r²SCAN predicts that La3RuAg2 (P2/m) has an unscreened Drude plasma energy of 3.64 eV, a lowest of the three principal unscreened plasma energies of 3.50 eV, a lowest plasmon frequency of 10.91 eV, a solar absorptivity of the opaque material of 42 %, a visible light transmittance of a 10 nm film of 22 % and a hyperbolic window width of 0.00 eV.
r²SCAN gives ScInSn2 (P4/mmm) an unscreened Drude plasma energy of 5.85 eV, a lowest of the three principal unscreened plasma energies of 5.80 eV, a lowest plasmon frequency of 13.35 eV, a −ε′/ε″ (633 nm) of 0.77, a solar absorptivity of the opaque material of 29 % and a visible light transmittance of a 10 nm film of 25 %.
r²SCAN gives Ag7Zn2Al3 (P2/m) an unscreened Drude plasma energy of 6.40 eV, a lowest of the three principal unscreened plasma energies of 6.17 eV, a lowest plasmon frequency of 9.66 eV, a −ε′/ε″ (633 nm) of 1.1, a solar absorptivity of the opaque material of 22 % and a visible light transmittance of a 10 nm film of 23 %.
r²SCAN predicts that Sr2Rh4InGe3 (P-4m2) has an unscreened Drude plasma energy of 3.78 eV, a lowest of the three principal unscreened plasma energies of 3.08 eV, a lowest plasmon frequency of 13.41 eV, a −ε′/ε″ (633 nm) of 0.37, a solar absorptivity of the opaque material of 39 % and a visible light transmittance of a 10 nm film of 31 %.
r²SCAN predicts that Y2Pt3AgGa4 (P-4m2) has an unscreened Drude plasma energy of 4.73 eV, a lowest of the three principal unscreened plasma energies of 2.77 eV, a lowest plasmon frequency of 14.34 eV, a −ε′/ε″ (633 nm) of 0.76, a solar absorptivity of the opaque material of 35 % and a visible light transmittance of a 10 nm film of 39 %.
r²SCAN gives ScPdZn (P-62m) an unscreened Drude plasma energy of 3.56 eV, a lowest of the three principal unscreened plasma energies of 3.25 eV, a lowest plasmon frequency of 11.92 eV, a −ε′/ε″ (633 nm) of 0.46, a solar absorptivity of the opaque material of 37 % and a visible light transmittance of a 10 nm film of 30 %.
r²SCAN gives La3Rh2 (R-3c) an unscreened Drude plasma energy of 2.47 eV, a lowest of the three principal unscreened plasma energies of 2.32 eV, a lowest plasmon frequency of 9.81 eV, a solar absorptivity of the opaque material of 47 %, a visible light transmittance of a 10 nm film of 26 % and a hyperbolic window width of 0.00 eV.
r²SCAN predicts that La2Ir2Al (Immm) has an unscreened Drude plasma energy of 3.52 eV, a lowest of the three principal unscreened plasma energies of 2.69 eV, a lowest plasmon frequency of 12.48 eV, a solar absorptivity of the opaque material of 45 %, a visible light transmittance of a 10 nm film of 30 % and a hyperbolic window width of 0.00 eV.